{"compound": "CoCu3C6N6", "space_group": "P-31m", "method": "HSE06", "calculated minimum direct band gap [eV]": 4.313}
{"compound": "Ni2CuAl4", "space_group": "R-3m", "method": "LDA", "remark": "doubtful: it includes the strain energy of another functional's geometry", "ΔH_f [eV atom⁻¹]": -0.3}
{"compound": "In2Ga5P6Sb", "space_group": "R3m", "method": "PET-OMat-S (machine-learned potential)", "C44 [GPa]": 21.88, "Poisson's ratio from the Hill-averaged bulk and shear moduli": 0.291, "empirical Vickers hardness estimate [GPa]": 4.612, "polycrystalline longitudinal sound velocity [km s⁻¹]": 4.829, "S-wave velocity of the polycrystalline material [km s⁻¹]": 2.621, "Debye temperature (elastic) [K]": 303.4}
{"compound": "Nb2Pt2Se5Te3", "space_group": "P3m1", "method": "r²SCAN+rVV10", "density of states within about 0.4 eV of the Fermi energy [states/eV per atom]": 0.415, "Hill-averaged shear modulus G_H [GPa]": 23.98, "E_VRH [GPa]": 59.61, "C11 [GPa]": 129.1, "C12 [GPa]": 35.79, "C13 [GPa]": 20.24}